Simulation summary

Formula & System & Functional & Result \\
\hline
InSb (indium antimonide) & W_In center, 1 in every 16 substituted & r2SCAN & lattice constant a 6.541 Å; mean distance from the doped site to its 4 nearest neighbours 2.650 Å; change in volume per atom -0.714 % \\
β-tungsten & Cu_W center (12-fold site), 1 in every 32 substituted & r2SCAN & lattice constant a 5.038 Å; mean distance from the doped site to its 12 nearest neighbours 2.792 Å; change in volume per atom -0.965 % \\